Calculated properties

We ran DFT (r2SCAN) on F on O's site in amorphous In-Ga-Zn oxide (In:Ga:Zn = 2:3:1) (charge +1, as a fluoride ion, with F bonded to Ga at 2.11 Å, Ga at 2.23 Å, In at 2.26 Å, In at 2.56 Å) (remark: a learned potential made the glass) and found that its wavenumber of the highest harmonic normal mode of the defect in a frozen host is 327 cm-1 and its Bader charge q_Bader of that F is -0.81 e.
When chlorine incorporated in place of oxygen in a low-density amorphous InGaZnO4 network (mass density 5.24 g/cm³) (charge +1, as a chloride ion, with Cl bonded to Zn at 2.39 Å, Zn at 2.54 Å, In at 2.55 Å) is calculated with DFT (r2SCAN) (remark: a learned potential made the glass), the wavenumber of the highest harmonic normal mode of the defect in a frozen host is 261 cm-1 and the Bader charge q_Bader of that Cl is -0.62 e.
When the N_O defect in a-In-Ga-O (In/Ga = 1/1) (charge -1, as a nitride ion, with N bonded to Ga at 1.85 Å, Ga at 1.92 Å, In at 2.13 Å, In at 2.13 Å) is calculated with DFT (r2SCAN) (remark: a learned potential made the glass), the wavenumber of the highest harmonic normal mode of the defect in a frozen host is 775 cm-1 and the Bader charge q_Bader of that N is -1.56 e.
When interstitial fluorine in amorphous indium zinc oxide (In:Zn = 1:2) (charge -1, as a fluoride ion, with F bonded to In at 2.21 Å, In at 2.26 Å, Zn at 2.28 Å) is calculated with DFT (r2SCAN) (remark: a learned potential made the glass), the wavenumber of the highest harmonic normal mode of the defect in a frozen host is 329 cm-1 and the Bader charge q_Bader of that F is -0.81 e.
We ran DFT (r2SCAN) on Cl on O's site in amorphous Ga-Zn oxide (Ga:Zn = 1:5) (charge +1, as a chloride ion, with Cl bonded to Ga at 2.24 Å, Ga at 2.53 Å, Zn at 2.63 Å) (remark: a learned potential made the glass) and found that its wavenumber of the highest harmonic normal mode of the defect in a frozen host is 314 cm-1 and its Bader charge q_Bader of that Cl is -0.64 e.
When amorphous Ga2O3 containing an O_i defect (charge -2, as an oxide ion, with O bonded to Ga at 1.93 Å, Ga at 2.00 Å, Ga at 2.07 Å, Ga at 2.33 Å) is calculated with DFT (r2SCAN) (remark: a learned potential made the glass), the wavenumber of the highest harmonic normal mode of the defect in a frozen host is 541 cm-1 and the Bader charge q_Bader of that O is -1.35 e.
We ran DFT (r2SCAN) on interstitial fluorine in amorphous indium zinc oxide (In:Zn = 1:1) (charge -1, as a fluoride ion, with F bonded to In at 2.15 Å, Zn at 2.22 Å) (remark: a learned potential made the glass) and found that its wavenumber of the highest harmonic normal mode of the defect in a frozen host is 350 cm-1 and its Bader charge q_Bader of that F is -0.81 e.
When F interstitial in amorphous In-Ga-Zn-O (In:Ga:Zn = 2:1:3) (charge -1, as a fluoride ion, with F bonded to Ga at 1.89 Å, Ga at 2.12 Å) is calculated with DFT (r2SCAN) (remark: a learned potential made the glass), the wavenumber of the highest harmonic normal mode of the defect in a frozen host is 466 cm-1 and the Bader charge q_Bader of that F is -0.81 e.
We ran DFT (r2SCAN) on interstitial Cl in amorphous Ga-Zn oxide (Ga:Zn = 2:1) (charge -1, as a chloride ion, with Cl bonded to Ga at 2.26 Å, Zn at 2.55 Å) (remark: a learned potential made the glass) and found that its wavenumber of the highest harmonic normal mode of the defect in a frozen host is 290 cm-1 and its Bader charge q_Bader of that Cl is -0.66 e.
When fluorine incorporated in place of oxygen in an amorphous oxide of In, Ga and Zn in the atomic ratio 3:1:2 (charge -1, as a fluoride ion, with two electrons trapped near it, with F bonded to Zn at 2.06 Å, In at 2.23 Å, Zn at 2.47 Å, In at 2.53 Å) is calculated with DFT (r2SCAN) (remark: a learned potential made the glass; in a larger cell the conduction band may take its electrons), the wavenumber of the highest harmonic normal mode of the defect in a frozen host is 308 cm-1 and the Bader charge q_Bader of that F is -0.82 e.
We ran DFT (r2SCAN) on chlorine incorporated in place of oxygen in an amorphous oxide of In, Ga and Zn in the atomic ratio 3:1:1 (charge -1, as a chloride ion, with two electrons trapped near it, with Cl bonded to Zn at 2.45 Å, Ga at 2.46 Å, In at 2.55 Å) (remark: a learned potential made the glass; the ion has left its site, so it's more like an interstitial near a neutral vacancy; in a larger cell the conduction band may take its electrons) and found that its wavenumber of the highest harmonic normal mode of the defect in a frozen host is 257 cm-1 and its Bader charge q_Bader of that Cl is -0.63 e.
We ran DFT (r2SCAN) on F interstitial in amorphous In-Ga-Zn-O (In:Ga:Zn = 1:3:2) (charge -1, as a fluoride ion, with F bonded to Ga at 2.04 Å, In at 2.24 Å) (remark: a learned potential made the glass) and found that its wavenumber of the highest harmonic normal mode of the defect in a frozen host is 349 cm-1 and its Bader charge q_Bader of that F is -0.80 e.
When interstitial Cl in amorphous In-Ga-Zn oxide (In:Ga:Zn = 3:2:1) (charge -1, as a chloride ion, with Cl bonded to Ga at 2.41 Å, Zn at 2.63 Å, In at 2.68 Å) is calculated with DFT (r2SCAN) (remark: a learned potential made the glass), the wavenumber of the highest harmonic normal mode of the defect in a frozen host is 247 cm-1 and the Bader charge q_Bader of that Cl is -0.66 e.
When fluorine incorporated in place of oxygen in an amorphous oxide of In, Ga and Zn in the atomic ratio 1:1:2 (charge -1, as a fluoride ion, with two electrons trapped near it, with F bonded to Zn at 2.09 Å, Zn at 2.09 Å, In at 2.38 Å) is calculated with DFT (r2SCAN) (remark: a learned potential made the glass; in a larger cell the conduction band may take its electrons), the wavenumber of the highest harmonic normal mode of the defect in a frozen host is 324 cm-1 and the Bader charge q_Bader of that F is -0.82 e.
We ran DFT (r2SCAN) on chlorine incorporated in place of oxygen in an amorphous oxide of In, Ga and Zn in the atomic ratio 1:2:1 (charge +1, as a chloride ion, with Cl bonded to Zn at 2.40 Å, In at 2.52 Å, In at 2.53 Å, Ga at 2.63 Å) (remark: a learned potential made the glass) and found that its wavenumber of the highest harmonic normal mode of the defect in a frozen host is 313 cm-1 and its Bader charge q_Bader of that Cl is -0.67 e.
When the N_O defect in a-In-Ga-O (In/Ga = 2/1) (charge -1, as a nitride ion, with N bonded to Ga at 1.92 Å, In at 2.10 Å, In at 2.15 Å, In at 2.44 Å) is calculated with DFT (r2SCAN) (remark: a learned potential made the glass), the wavenumber of the highest harmonic normal mode of the defect in a frozen host is 631 cm-1 and the Bader charge q_Bader of that N is -1.54 e.
When the F_O defect in a-Ga-Zn-O (Ga/Zn = 1/1) (charge +1, as a fluoride ion, with F bonded to Zn at 2.01 Å, Zn at 2.01 Å, Zn at 2.07 Å) is calculated with DFT (r2SCAN) (remark: a learned potential made the glass), the wavenumber of the highest harmonic normal mode of the defect in a frozen host is 405 cm-1 and the Bader charge q_Bader of that F is -0.79 e.
When Cl on O's site in amorphous In-Ga-Zn oxide (In:Ga:Zn = 2:1:2) (charge +1, as a chloride ion, with Cl bonded to Zn at 2.29 Å, Ga at 2.36 Å, Zn at 2.37 Å, In at 2.84 Å) is calculated with DFT (r2SCAN) (remark: a learned potential made the glass), the wavenumber of the highest harmonic normal mode of the defect in a frozen host is 282 cm-1 and the Bader charge q_Bader of that Cl is -0.65 e.
When interstitial oxygen in amorphous gallium zinc oxide (Ga:Zn = 5:1) (charge -2, as an oxide ion, with O bonded to Ga at 1.85 Å, Ga at 1.89 Å, Ga at 1.94 Å) is calculated with DFT (r2SCAN) (remark: a learned potential made the glass), the wavenumber of the highest harmonic normal mode of the defect in a frozen host is 699 cm-1 and the Bader charge q_Bader of that O is -1.34 e.
When the Cl_O defect in a-In-Ga-O (In/Ga = 1/5) (charge -1, as a chloride ion, with two electrons trapped near it, with Cl bonded to Ga at 2.41 Å, Ga at 2.43 Å) is calculated with DFT (r2SCAN) (remark: a learned potential made the glass; in a larger cell the conduction band may take its electrons), the wavenumber of the highest harmonic normal mode of the defect in a frozen host is 286 cm-1 and the Bader charge q_Bader of that Cl is -0.68 e.
When Cl on O's site in amorphous In-Ga-Zn oxide (In:Ga:Zn = 1:4:1) (charge +1, as a chloride ion, with Cl bonded to Ga at 2.19 Å, Ga at 2.58 Å, Zn at 2.67 Å) is calculated with DFT (r2SCAN) (remark: a learned potential made the glass), the wavenumber of the highest harmonic normal mode of the defect in a frozen host is 329 cm-1 and the Bader charge q_Bader of that Cl is -0.64 e.
When interstitial chlorine in amorphous indium zinc oxide (In:Zn = 1:5) (charge -1, as a chloride ion, with Cl bonded to Zn at 2.55 Å, In at 2.55 Å, Zn at 2.77 Å, Zn at 2.81 Å) is calculated with DFT (r2SCAN) (remark: a learned potential made the glass), the wavenumber of the highest harmonic normal mode of the defect in a frozen host is 252 cm-1 and the Bader charge q_Bader of that Cl is -0.69 e.
We ran DFT (r2SCAN) on the F_O defect in a-In-Ga-O (In/Ga = 1/2) (charge +1, as a fluoride ion, with F bonded to Ga at 2.00 Å, In at 2.22 Å) (remark: a learned potential made the glass) and found that its wavenumber of the highest harmonic normal mode of the defect in a frozen host is 384 cm-1 and its Bader charge q_Bader of that F is -0.81 e.
When fluorine incorporated in place of oxygen in an amorphous oxide of In, Ga and Zn in the atomic ratio 2:2:1 (charge +1, as a fluoride ion, with F bonded to Zn at 2.09 Å, Zn at 2.15 Å, In at 2.17 Å) is calculated with DFT (r2SCAN) (remark: a learned potential made the glass), the wavenumber of the highest harmonic normal mode of the defect in a frozen host is 385 cm-1 and the Bader charge q_Bader of that F is -0.80 e.
When chlorine incorporated in place of oxygen in an amorphous oxide of In, Ga and Zn in the atomic ratio 4:1:1 (charge +1, as a chloride ion, with Cl bonded to In at 2.49 Å, In at 2.64 Å, In at 2.72 Å, In at 2.85 Å) is calculated with DFT (r2SCAN) (remark: a learned potential made the glass), the wavenumber of the highest harmonic normal mode of the defect in a frozen host is 282 cm-1 and the Bader charge q_Bader of that Cl is -0.64 e.
When the N_O defect in a-In-Ga-O (In/Ga = 3/1) (charge -1, as a nitride ion, with N bonded to In at 2.10 Å, In at 2.18 Å, In at 2.20 Å, In at 2.33 Å) is calculated with DFT (r2SCAN) (remark: a learned potential made the glass), the wavenumber of the highest harmonic normal mode of the defect in a frozen host is 605 cm-1 and the Bader charge q_Bader of that N is -1.55 e.
When F interstitial in amorphous In-Ga-Zn-O (In:Ga:Zn = 1:1:4) (charge -1, as a fluoride ion, with F bonded to Zn at 2.06 Å, In at 2.16 Å, Zn at 2.48 Å) is calculated with DFT (r2SCAN) (remark: a learned potential made the glass), the wavenumber of the highest harmonic normal mode of the defect in a frozen host is 356 cm-1 and the Bader charge q_Bader of that F is -0.80 e.
When the F_O defect in a-In-Zn-O (In/Zn = 5/1) (charge +1, as a fluoride ion, with F bonded to Zn at 2.04 Å, Zn at 2.09 Å, In at 2.12 Å) is calculated with DFT (r2SCAN) (remark: a learned potential made the glass), the wavenumber of the highest harmonic normal mode of the defect in a frozen host is 394 cm-1 and the Bader charge q_Bader of that F is -0.79 e.
We ran DFT (r2SCAN) on interstitial O in amorphous In-Ga-Zn oxide (In:Ga:Zn = 1:3:6) (charge -2, as an oxide ion, with O bonded to Ga at 1.80 Å, Zn at 1.88 Å, Zn at 1.99 Å) (remark: a learned potential made the glass) and found that its wavenumber of the highest harmonic normal mode of the defect in a frozen host is 705 cm-1 and its Bader charge q_Bader of that O is -1.29 e.
When substitutional N at the O site in amorphous In2O3 (charge -1, as a nitride ion, with N bonded to In at 2.09 Å, In at 2.14 Å, In at 2.15 Å, In at 2.16 Å) is calculated with DFT (r2SCAN) (remark: a learned potential made the glass), the wavenumber of the highest harmonic normal mode of the defect in a frozen host is 607 cm-1 and the Bader charge q_Bader of that N is -1.49 e.
We ran DFT (r2SCAN) on O interstitial in amorphous In-Ga-Zn-O (In:Ga:Zn = 5:1:6) (charge -2, as an oxide ion, with O bonded to Ga at 1.92 Å, Zn at 1.98 Å, In at 2.16 Å) (remark: a learned potential made the glass) and found that its wavenumber of the highest harmonic normal mode of the defect in a frozen host is 540 cm-1 and its Bader charge q_Bader of that O is -1.30 e.